DFT results

formula  symmetry  system  functional  remark  hafnium-177 hyperfine interaction tensor eigenvalue closest to zero [MHz]  ¹⁷⁷Hf A-tensor eigenvalue of intermediate magnitude [MHz]  largest-magnitude principal value of the ¹⁷⁷Hf hyperfine tensor [MHz]
monoclinic HfO<sub>2</sub>  No. 14  F<sub>O</sub>–V<sub>O</sub>, charge 0, spin 1/2, on the O site with 4 Hf at a mean 2.20 Å and the O site with 3 Hf at a mean 2.08 Å, about C1 symmetry, nucleus: Hf with 6 O at 2.03 to 2.28 Å, 3.28 Å from the atom with the most spin  HSE  hardly checked against measurements for such a metal; the orbital term is left out, and may be large; the isotropic part lacks core polarization  0.89  -4.58  -10.2